half-Heusler ThPtSn
functional: HSE06 hybrid DFT
assured hole density-of-states effective mass (HSE06): 0.75 mₑ

La2GaN3 (space group C2/c)
functional: HSE06 hybrid DFT
assured hole density-of-states effective mass (HSE06): 1.33 mₑ

ordered In0.25Ga0.75N (space group Cm)
functional: HSE06 hybrid DFT
assured hole density-of-states effective mass (HSE06): 1.32 mₑ

SrCdSnSe4 (space group Ama2)
functional: HSE06 hybrid DFT
assured hole density-of-states effective mass (HSE06): 0.97 mₑ

ordered Ga0.25Al0.75N (space group Pm)
functional: HSE06 hybrid DFT
assured hole density-of-states effective mass (HSE06): 2.47 mₑ